DFT results

Crystal & Symmetry & System & Functional & Remark & Result \\
\hline
Y₂Au₂Pb(100) & P4₂/mnm & film thickness 7.9 Å & PBEsol & - & electronic DOS in a window of about ±0.4 eV centered on the Fermi energy 0.648 states/eV per atom \\
HgTl₂SnI₄ & C2/m & Mg at the Tl position, with 8.33% magnesium & HSE06 & - & computed largest gap near EF 2.283 eV; computed HOMO-LUMO energy gap ΔEHL 0.000 eV \\
MgCd₆Se₃Te₄ & R3m & - & r2SCAN & - & computed largest gap near EF 0.770 eV; computed HOMO-LUMO energy gap ΔEHL 0.770 eV \\
Ir₆Al₂B & - & (111) surface slab, roughly 9 angstroms thick, using the ordered phase's crystallographic axes, outermost aluminum atoms replaced by cadmium & PBEsol & - & average nearest-neighbour interatomic distance 2.195 Å; thickness between the outermost atoms 7.585 Å; distance from a substituted site to the nearest host atom in the film 2.812 Å \\
Ca₈PtIn₂ & C2/m & - & PBEsol & - & computed band gap Eg 0.00 eV \\
Ti₅Nb₂C₆N & P1 & neutral antisite N on the C sublattice (site 4 of 6), relative to the pure elements, supercell of 28 atoms & HSE06 & doubtful: it includes the strain energy of another functional's geometry & formation energy E_f -1.35 eV \\
BaMgAu₂Zn & - & (100) surface slab, ~9 Å thick & PBEsol & - & cell length a 4.333 Å; cell length b 12.31 Å; average nearest-neighbour interatomic distance 2.787 Å; thickness between the outermost atoms 6.577 Å \\
WCoPt & Imm2 & neutral W-on-Pt antisite, 27-atom cell & HSE06 & - & electronic DOS in a window of about ±0.4 eV centered on the Fermi energy 0.518 states/eV per atom \\
CsNaSb & I4/mmm & - & r2SCAN & - & cell length a 5.526 Å; unit-cell parameter c 16.58 Å \\
WMo₃Se₅Te₃ & Pm & neutral antisite W on the Te sublattice (site 3 of 3), 24 atoms/cell & r2SCAN+rVV10 & - & mean outward relaxation of the nearest neighbours around the defect -0.077 Å; greatest distance moved by any host atom 0.108 Å \\
NbV₆Mo₂ & C2/m & - & HISS & - & electronic DOS in a window of about ±0.2 eV centered on the Fermi energy 0.907 states/eV per atom \\
LaYCu₂ & P4/mmm & neutral vacant La site, 32 atoms/cell & r2SCAN & - & mean outward relaxation of the nearest neighbours around the defect 0.171 Å; greatest distance moved by any host atom 0.460 Å \\
Zr₂Sn₃S₅Se₅ & P3m1 & neutral vacant Se site (site 1 of 5), relative to the pure elements, supercell of 45 atoms & HSE06+D3(BJ) & doubtful: it includes the strain energy of another functional's geometry & formation energy E_f 1.73 eV \\
Ti6WAl5 & Cmmm & (010) surface, 6.2 Å film & PBEsol & - & surface formation energy 1.93 J m⁻² \\
Zr₂TaNbSe₄Te₄ & C2/m & - & PET-OMAD-S (machine-learned potential) & doubtful: it includes the strain energy of another functional's geometry & mixing energy relative to ZrTaSe₂Te₂ and ZrNbSe₂Te₂ in the P3̄m1 structure -0.116 meV atom⁻¹ \\
Cu₂Al₃ & P3̄m1 & Ga at the Cu position, 1/12 substitution & optB88-vdW & - & electronic DOS in a window of about ±0.4 eV centered on the Fermi energy 0.304 states/eV per atom \\
ScTi₅Co₆ & Immm & - & PBEsol & - & electronic DOS in a window of about ±0.4 eV centered on the Fermi energy 1.053 states/eV per atom; spin polarization near EF 8.94 %; Hill-averaged shear modulus GH 57.52 GPa; Young's modulus E in the Hill approximation 154.8 GPa; maximum atom-resolved spin moment 0.672 μB; Poisson's ratio from the Hill-averaged bulk and shear moduli 0.345 \\
RuO₂ & Pa3̄ & Ir at the Ru position, 1/8 substitution & r2SCAN & - & electronic DOS in a window of about ±0.4 eV centered on the Fermi energy 0.458 states/eV per atom \\
Sb₂STe₂ & P2/m & isolated sheet, 1-layer slab & PET-OMAD-S+D3(BJ) (machine-learned potential) & - & formation energy from the elements -0.04 eV atom⁻¹ \\
Zr₅Pb₃Sb & P6₃/mcm & neutral antisite Zr on the Pb sublattice, relative to the pure elements, supercell of 36 atoms & r2SCAN & - & formation energy E_f 1.83 eV \\
Zr₂N₂O & I4/mmm & - & PBEsol & - & Hill-averaged shear modulus GH 38.80 GPa; Young's modulus E in the Hill approximation 107.5 GPa; elastic modulus C11 189.7 GPa; elastic modulus C12 131.8 GPa; elastic modulus C13 127.6 GPa \\
Y5Rh2O12 & C2/m & - & SevenNet-0 (machine-learned potential) & - & formation energy from the elements -2.63 eV atom⁻¹ \\
Sb4Se3Te3 & - & sheet & WC & - & computed largest gap near EF 0.578 eV; computed HOMO-LUMO energy gap ΔEHL 0.578 eV \\
Sc2IrAg & Fm-3m & (110) surface, 4.6 Å film & r2SCAN & - & surface formation energy 1.28 J m⁻² \\